vdW-DF3-opt1 gives BeCdSnSiP4 [I-4] an excess enthalpy over a mechanical mixture of I-4 BeCdSn2P4 and I-4 BeCdSi2P4 of 28.81 meV per atom.